Calculated properties

Lu2NiPd (P4/mmm) by GGA-PBEsol => ω_ln 10.4 meV, twice the first moment of the Eliashberg function α²F(ω) 41 meV²
tetragonal ZrCuSi2 (P4/nmm) by r²SCAN => ω_ln 25.7 meV, r2SCAN London penetration depth λ_L in the clean limit 54 nm, ξ_0 (clean limit, r2SCAN) 1747 nm, twice the first moment of the Eliashberg function α²F(ω) in r2SCAN 329 meV²
tetragonal PbThTe (P4/nmm) by GGA-PBEsol => ω_ln 9.9 meV, twice the first moment of the Eliashberg function α²F(ω) 22 meV²
Zr2NbIn (P4/mmm) by GGA-PBEsol => ω_ln 12.2 meV, London penetration depth λ_L in the clean limit 60 nm, superconducting coherence length in the clean limit 71 nm, superconducting gap variation over the Fermi surface 41 %, twice the first moment of the Eliashberg function α²F(ω) 160 meV²
monoclinic Li3Cu2Be (C2/m) by GGA-PBEsol => ω_ln 19.6 meV, London penetration depth λ_L in the clean limit 42 nm, superconducting coherence length in the clean limit 1680 nm, twice the first moment of the Eliashberg function α²F(ω) 338 meV²
C15 ThOs2 by GGA-PBEsol => ω_ln 9.7 meV, London penetration depth λ_L in the clean limit 91 nm, superconducting coherence length in the clean limit 46 nm, superconducting gap variation over the Fermi surface 54 %, twice the first moment of the Eliashberg function α²F(ω) 113 meV²
tetragonal tin monophosphide by GGA-PBEsol => ω_ln 17.1 meV, twice the first moment of the Eliashberg function α²F(ω) 177 meV²
hexagonal Li4CuBeGe2 (P-6m2) by GGA-PBEsol => ω_ln 14.4 meV, twice the first moment of the Eliashberg function α²F(ω) 277 meV²
cubic Zr4CN3 (Pm-3m) by GGA-PBEsol => ω_ln 34.7 meV, London penetration depth λ_L in the clean limit 35 nm, superconducting coherence length in the clean limit 207 nm, superconducting gap variation over the Fermi surface 44 %, twice the first moment of the Eliashberg function α²F(ω) 1065 meV²
rhombohedral LiCaCeIr3 (R3m) by GGA-PBEsol => ω_ln 7.6 meV, London penetration depth λ_L in the clean limit 100 nm, superconducting coherence length in the clean limit 126 nm, superconducting gap variation over the Fermi surface 65 %, twice the first moment of the Eliashberg function α²F(ω) 79 meV²
tetragonal Nb2Se (P4/nmm) by GGA-PBEsol => ω_ln 13.7 meV, London penetration depth λ_L in the clean limit 81 nm, superconducting coherence length in the clean limit 81 nm, superconducting gap variation over the Fermi surface 113 %, twice the first moment of the Eliashberg function α²F(ω) 204 meV²
B2 ScCd by GGA-PBEsol => ω_ln 12.6 meV, twice the first moment of the Eliashberg function α²F(ω) 73 meV²
hexagonal LaNiPt4 (P-6m2) by GGA-PBEsol => ω_ln 8.9 meV, London penetration depth λ_L in the clean limit 57 nm, superconducting coherence length in the clean limit 1846 nm, twice the first moment of the Eliashberg function α²F(ω) 64 meV²
trigonal Sc5S4 (P-3m1) by GGA-PBEsol => ω_ln 19.5 meV, London penetration depth λ_L in the clean limit 94 nm, superconducting coherence length in the clean limit 74 nm, superconducting gap variation over the Fermi surface 51 %, twice the first moment of the Eliashberg function α²F(ω) 307 meV²
hexagonal LiLa2Mg3 (P63/mmc) by GGA-PBEsol => ω_ln 7.3 meV, London penetration depth λ_L in the clean limit 102 nm, superconducting coherence length in the clean limit 37 nm, superconducting gap variation over the Fermi surface 21 %, twice the first moment of the Eliashberg function α²F(ω) 121 meV²
MgCuSn (F-43m) by GGA-PBEsol => ω_ln 15.4 meV, twice the first moment of the Eliashberg function α²F(ω) 91 meV²